Calculated properties

When Ge3 Se2 Sn1 Te2 (R3m, No. 160) is calculated with r2SCAN+rVV10, the cell volume per atom is 26.1 Å3/atom.

We ran DD-r2SCANH on Ga1 In1 N4 Sc2 (P2/m, No. 10) (biaxially strained by +2.4% in the (001) plane) and found that its calculated minimum direct energy gap is 2.971 eV.